First-principles data

| Compound | Symmetry | Functional | V/N [Å3/atom] |
|---|---|---|---|
| NbSi | Cmcm | LDA | 15 |